Simulation summary

A neutral interstitial H atom in Ga2AsSb [R3m, rhombohedral] (32-atom simulation cell) was studied in DFT (LDA), where its N(E) within ~0.4 eV of E_F equals 0.102 states/eV per atom.

KCu4S3 [P4/mmm, tetragonal] was studied in WC, where its N(E) within ~0.4 eV of E_F equals 0.482 states/eV per atom.

A neutral Ar interstitial in lautite (CuAsS) [Pnma] (24-atom cell) was studied in r2SCAN+SOC, where its N(E) within ~0.4 eV of E_F equals 0.114 states/eV per atom.

Within DFT-PBE, a Ga atom occupying a Ni lattice site (6-fold site) in Ni3S4 (trinickel tetrasulfide) [Fd-3m, cubic] (with 8.33% gallium) is found to have a N(E) within ~0.4 eV of E_F of 0.603 states/eV per atom.